A 2D sheet of MoS2 was studied in PBEsol, where its electron affinity equals 4.15 eV.

Within PBE, a 2D sheet of ReNbS2Te2 (+1.2% in-plane biaxial strain) (remark: doubtful) is found to have an electron affinity of 3.60 eV.

A 2D sheet of GaAsSe2Te (keeping the ScAsSe2Te lattice) was studied in PBE (remark: doubtful), where its electron affinity equals 5.29 eV.

Within r2SCAN, a 2D sheet of HgCl2 is found to have an electron affinity of 4.94 eV.

Within PBE, a 2D sheet of ZrSn2S3Se3 (keeping the TiSn2S3Se3 lattice) (remark: doubtful) is found to have an electron affinity of 5.66 eV.

Within r2SCAN, a 2D sheet of SnO2 is found to have an electron affinity of 5.35 eV.

Within PBEsol, a sheet of BiSBr (+0.75% biaxial strain in its plane) is found to have an electron affinity of 5.14 eV.

Within LDA, a 2D sheet of CdHgBr4 (keeping the CdHgCl4 lattice) is found to have an electron affinity of 4.61 eV.